Calculated properties

compound  space group  method  electronic permittivity by r2SCAN
Mg2HgF6  P-31m  DFT-r2SCAN  2.33
ScO2  C2/m  DFT-r2SCAN  4.48
AsKMgO4  No. 148  DFT-r2SCAN  2.51
CaCu2S2  P-3m1  DFT-r2SCAN  7.41